With hybrid DFT (HSE06), we obtain for ScPdGa (P-6m2) a frequency of the lowest Γ-point optical mode (negative values denote imaginary frequencies) of 105.2 cm-1. Calculations on orthorhombic B<sub>4</sub>Rh<sub>2</sub>Ta (Immm) with SevenNet-0 (machine-learned potential) (remark: doubtful: it relaxed to a cell whose proportions differ from the given one's by over 8%; without LO-TO splitting) yield a highest phonon wavenumber at q = 0 (without LO–TO splitting) of 628 cm-1. Calculations on monoclinic CdLiO<sub>2</sub>Rb (C2/m) ((001) plane strained biaxially by +3%, remaining dimensions unchanged) with DFT (PBEsol) (remark: doubtful) yield a static dielectric constant κ of 10.9. Calculations on SrCa3Rh6Zn2 (R3m) with DFT (PBEsol) yield a speed of sound (longitudinal, polycrystalline) of 4.761 km s⁻¹, a polycrystalline shear wave velocity of 2.363 km s⁻¹ and an elastic-constant Debye temperature T<sub>D</sub> of 303.5 K.